Computed values

β-Ge3N4(0001) surface (space group P6_3/m), 4.6-Å-thick slab | GGA-PBEsol | calculated smallest direct gap: 0.493 eV
monoclinic ZrO2 (space group P21/c), (100) surface, 10.1 Å film | GGA-PBEsol | surface energy: 1.6 J/m2; vs expt.: ZrO2 (monoclinic, P21/c): mean surface energy 1.9 J/m² (surface enthalpy, derived from experimental data)
NaZnP (space group P4/nmm), (100) surface, 10.0 Å film | GGA-PBEsol | calculated band gap: 0.6 eV
chalcopyrite CuGaSe2(110) surface (space group I-42d), 8.0-Å-thick slab | PBE+D3 | electron affinity: 4.2 eV; vs expt.: CuGaSe2 (I-42d): electron affinity 4 eV
SiGe (space group P3m1) | GGA-PBEsol | lattice constant a: 3.913 Å | lattice constant c: 12.92 Å
ZrTiO4(110) surface (space group C2/m), 11.0-Å-thick slab | r²SCAN | surface energy: 0.8 J/m2
FeB-type TiB | r²SCAN | calculated band gap: 0.0 eV; vs expt.: band gap 0 eV (a metal, no gap)
HfTiSi2(100) surface (space group Pmn2_1), 5.5-Å-thick slab | GGA-PBE | density of states within about 0.2 eV of the Fermi level: 0.518 states/eV per atom